First-principles data

Within HSE03, BiNbBr8 [C2/m] is found to have a theoretical direct band gap of 0.680 eV. Within PBE, Pb2ZrSnO6 [Pmm2] (+0.75% uniaxial strain along [100]) (remark: doubtful) is found to have a directionally averaged hole effective mass (harmonic mean) of 1.745 m_e.